Simulation summary

VFePdPt (space group I-4m2) was studied in DFT (r2SCAN), where its volume equals 14.1 Å³/atom.